Simulation summary

Within GGA-PBE, the silver copper antimonide AgCuSb₂ (space group P-3m1) is found to have a theoretical band-gap energy of 0.00 eV.
antifluorite Na₂Te was studied in HSE06@PBE, where its theoretical band-gap energy equals 2.82 eV.
wurtzite BN (+1.6% biaxial strain in the (11-20) plane, other dimensions held) was studied in HSE06@PBE, where its theoretical band-gap energy equals 6.55 eV. As measured, unstrained BN (phase not stated) has a band gap of 6.4 eV (300 K, indirect).
C (space group Fd-3m) (+2% biaxial strain in the (001) plane, other dimensions held) was studied in GW (G₀W₀@PBEsol), where its theoretical band-gap energy equals 4.80 eV. In the lab, C (diamond, Fd-3m) shows a band gap of 5.45 eV (undoped).
Within GGA-PBE, the yttrium lithium germanide YLiGe (space group P6₃mc) is found to have a theoretical band-gap energy of 0.00 eV.
Within GW (G₀W₀@PBE), the gallium phosphide GaP is found to have a theoretical band-gap energy of 1.99 eV. Measurements on it find a band gap of 2.26 eV (zinc blende, indirect).
GaBPSb (space group P3m1) (-1.5% uniaxial strain along [0001]) was studied in GGA-PBE, where its theoretical band-gap energy equals 0.67 eV.
In2AlN2Sb (space group I-4m2) was studied in GGA-PBEsol, where its theoretical band-gap energy equals 0.00 eV.